Computed values

free-standing (001) slab of antipolar orthorhombic (Pbca) ZrO₂ with 6 cation layers, indexed on a 10.1 × 5.3 × 5.1 Å cell, bare, doped with 1 Sr for Zr and 1 O vacancy per 53 Å² cell, dopants in the second cation layer; r2SCAN+rVV10 (remark: not checked against measurements; includes a lasting rearrangement of the host); solution energy with chemical potentials set by B1 SrO and m-ZrO₂ -0.180 eV per Sr; doping-induced change in the vacuum level difference (dopant-side surface minus opposite surface) 1.95 eV